Simulation summary

r²SCAN predicts that Mg2Pd6Pt (space group P42/mnm) has a formation energy from the elements of -0.44 eV/atom.